According to r2SCAN+rVV10 with HSE06 band edges, Se on Zn's site in Y2ZnSe4 in Fd-3m (in the growth that favours it most) (remark: further charges may be stable) has an energy of formation for net charge +2 with the electron chemical potential at the VBM of 1.25 eV, an energy of formation for net charge +1 with the electron chemical potential at the VBM of 1.36 eV and an energy of formation for net charge 0 with the electron chemical potential at the VBM of 1.65 eV.
According to hybrid DFT (HSE06), a H interstitial complexed with Al incorporated on the Ti sublattice in anatase TiO2 has a pair binding energy (EF = Ev + Eg/2, positive if bound) of 0.23 eV, a pair binding energy (n-type limit, EF = Ec, positive if bound) of 0.23 eV and a pair binding energy (neutral pair from neutral constituents, positive if bound) of 3.13 eV.
According to DFT (r2SCAN), the Nb4O5(001) surface in P4_2/nmc (terminated by 2 Nb over 5 O) has a work function Φ of 3.99 eV.
At the hybrid DFT (HSE06) level, Br interstitial migration in β-Si3N4 (-1 charge state) (remark: this method missed its lab check) shows a diffusion barrier along [0 0 1] of 0.02 eV.
At the r2SCAN+rVV10 with HSE06 band edges level, Ge on In's site in In2GeSe in I-42d (in the growth that favours it most) shows an energy of formation for net charge +1 with the electron chemical potential at the VBM of 0.39 eV and an energy of formation for net charge 0 with the electron chemical potential at the VBM of 0.87 eV.
At the r2SCAN with HSE06 band edges level, a Se-site vacancy in Mg2OSe in Pmmn shows a number of unpaired electrons (q = +2) of 0.00, a number of unpaired electrons (q = +1) of 1, a number of unpaired electrons (q = 0) of 0.00 and a number of unpaired electrons (q = -1) of 1.
At the hybrid DFT (HSE06) level, the Ni(N2H5)2(SO4)2(001) surface in P-1 (terminated by H over H and 2 O, from the bulk band edges) shows an ionisation energy of 6.94 eV.
According to hybrid DFT (HSE06), a H interstitial in matlockite-type SrClF has a trap level Et − Ev (+1/-1) of 4.59 eV and a trap depth Ec − Et (+1/-1) of 2.77 eV.